Simulation summary

At the HISS level, V(Hf) in o-hafnia [Pca2_1] (μ_tot(q = -2) = 0 μB, μ_tot(q = -3) = 1 μB, q = -2 in a metastable atomic configuration) (remark: a lower electronic state was found; one charge is never the lowest (negative U); one vibration describes it poorly; such values missed their lab check) shows a Huang–Rhys factor on the q = -2 potential energy surface, starting from the q = -3 structure of 78, an effective phonon energy at charge -2, -2/-3 configuration coordinate of 37 meV, a Huang–Rhys factor on the q = -3 potential energy surface, starting from the q = -2 structure of 200 and an effective phonon energy at charge -3, -2/-3 configuration coordinate of 25 meV.
At the r2SCAN level, Rh(Zr) in monoclinic zirconium dioxide [P2_1/c] (μ_tot(q = -4) = 1 μB, μ_tot(q = -5) = 0 μB, q = -5 in a metastable atomic configuration) (remark: one charge is never the lowest (negative U); it has rearranged away from the named sites; one vibration describes it poorly; one charge would lose its carrier to a band; from an extrapolated curve; such values missed their lab check) shows a Huang–Rhys factor on the q = -5 potential energy surface, starting from the q = -4 structure of 65.
According to r2SCAN, the B(Si)–V(O) center in quartz (silica) [P3_221] (μ_tot(q = +1) = 0 μB, μ_tot(q = 0) = 1 μB, q = +1 in a metastable atomic configuration) (remark: one vibration describes it poorly; such values missed their lab check) has a Huang–Rhys factor on the q = +1 potential energy surface, starting from the q = 0 structure of 55, an effective phonon energy at charge +1, +1/0 configuration coordinate of 34 meV, a Huang–Rhys factor on the q = 0 potential energy surface, starting from the q = +1 structure of 52 and an effective phonon energy at charge 0, +1/0 configuration coordinate of 50 meV.
According to r2SCAN, B on Si's site next to interstitial H in β-Si3N4 [P63/m] (net spin 0 μB at charge 0 and 1 μB at charge -1, in a metastable form at charge 0) (remark: a lower electronic state was found; one charge is never the lowest (negative U); one vibration describes it poorly; such values missed their lab check) has a Huang–Rhys factor on the q = 0 potential energy surface, starting from the q = -1 structure of 15, an effective phonon energy at charge 0, 0/-1 configuration coordinate of 305 meV and an effective phonon energy at charge -1, 0/-1 configuration coordinate of 62 meV.
At the r2SCAN level, Te on Si's site next to a vacancy of Si in diamond cubic Si [Fd-3m] (net spin 1 μB at charge -1 and 0 μB at charge -2) (remark: it has rearranged away from the named sites; one vibration describes it poorly; such values missed their lab check) shows a Huang–Rhys factor on the q = -1 potential energy surface, starting from the q = -2 structure of 21, an effective phonon energy at charge -1, -1/-2 configuration coordinate of 7 meV, a Huang–Rhys factor on the q = -2 potential energy surface, starting from the q = -1 structure of 42 and an effective phonon energy at charge -2, -1/-2 configuration coordinate of 7 meV.
At the r2SCAN level, H(i) in disilicon dinitride oxide [Cmc2_1] (total spin moment of 0 μB in the +1 charge state and 1 μB in the 0 charge state) (remark: a lower electronic state was found; one charge is never the lowest (negative U); one vibration describes it poorly; such values missed their lab check) shows a Huang–Rhys factor on the q = +1 potential energy surface, starting from the q = 0 structure of 14, an effective phonon energy at charge +1, +1/0 configuration coordinate of 332 meV and an effective phonon energy at charge 0, +1/0 configuration coordinate of 60 meV.
According to HSE06, Ru(Al) in corundum (aluminum oxide) (μ_tot(q = -3) = 2 μB, μ_tot(q = -4) = 1 μB, q = -3 in a metastable atomic configuration) (remark: one charge is never the lowest (negative U); an unsure charge correction; one vibration describes it poorly; from an extrapolated curve; such values missed their lab check) has a Huang–Rhys factor on the q = -4 potential energy surface, starting from the q = -3 structure of 49.
According to HISS, Zn(La) in hexagonal lanthana (total spin moment of 0 μB in the -1 charge state and 1 μB in the -2 charge state) (remark: one charge is never the lowest (negative U); one vibration describes it poorly; from an extrapolated curve; such values missed their lab check) has a Huang–Rhys factor on the q = -2 potential energy surface, starting from the q = -1 structure of 63.
According to HSE06, P(O) in IGZO [P2/m] (ordered cations, at the O site with nearest neighbours 3 In + 1 Zn (d_avg = 2.12 Å), spin moment 1 μB in the +4 charge state and 0 μB in the +3 charge state) (remark: it has rearranged away from the named sites; one charge is never the lowest (negative U); an unsure charge correction; one vibration describes it poorly; such values missed their lab check) has a Huang–Rhys factor on the q = +4 potential energy surface, starting from the q = +3 structure of 55, an effective phonon energy at charge +4, +4/+3 configuration coordinate of 19 meV, an effective phonon energy at charge +3, +4/+3 configuration coordinate of 20 meV and an emission FWHM at 0 K for hole capture in charge state +3 of 0.40 eV.
According to HSE06, V(Zr) in HZO [Pc] (total spin moment of 0 μB in the 0 charge state and 1 μB in the -1 charge state) (remark: the same atoms are lower as another defect; a lower electronic state was found; one vibration describes it poorly; from an extrapolated curve; such values missed their lab check) has a Huang–Rhys factor on the q = -1 potential energy surface, starting from the q = 0 structure of 130.
According to DD-r2SCAN, Ga on N's site in wurtzite GaN [P63mc] (net spin 1 μB at charge +3 and 2 μB at charge +2, in a metastable form at charge +2) (remark: one charge is never the lowest (negative U); one vibration describes it poorly; such values missed their lab check) has a Huang–Rhys factor on the q = +3 potential energy surface, starting from the q = +2 structure of 35, an effective phonon energy at charge +3, +3/+2 configuration coordinate of 21 meV, a Huang–Rhys factor on the q = +2 potential energy surface, starting from the q = +3 structure of 87, an effective phonon energy at charge +2, +3/+2 configuration coordinate of 16 meV and a free-to-bound emission linewidth at 0 K (electron capture in charge state +3) of 0.36 eV.
At the HSE06 level, S(O) in B1 magnesium oxide (total spin moment of 0 μB in the +2 charge state and 1 μB in the +1 charge state) (remark: one vibration describes it poorly; from an extrapolated curve; such values missed their lab check) shows a Huang–Rhys factor on the q = +2 potential energy surface, starting from the q = +1 structure of 20.